1. GdLu2H3O3 in Pnma: PBEsol, at the ground state's structure estimated depth of Ce³⁺'s 5d level below the conduction band 0.56 eV
2. Lu2YC in P3m1: r2SCAN+D4 (remark: the magnetic order is undecided) largest atomic moment 0.42 μB, magnetisation 0.00 T, size of the spin polarisation at Fermi level 15 %, lead of parallel spins over the best other order -3 meV per magnetic atom
3. SrLaCuTe3 in Pnma: HSE06 calculated band gap 1.43 eV
4. NaLuPt6Ag2B2 in P6/mmm, (0001) surface plane, slab: large: RPBE adsorption energy of H by RPBE -0.22 eV, adsorption energy of S by RPBE -0.95 eV, adsorption energy of H less that of S by RPBE 0.73 eV